Calculated properties

With r2SCAN+rVV10, we obtain for AtIBr (space group P-1) an enthalpy of formation of -0.04 eV atom⁻¹.

Calculations on hcp germanium with r2SCAN yield an enthalpy of formation of 0.57 eV atom⁻¹.